Computed values

Within r2SCAN, Nb2MoAl9 in Fmmm is found to have a mean bond length at the Mo site for 12-fold coordination of 2.797 Å.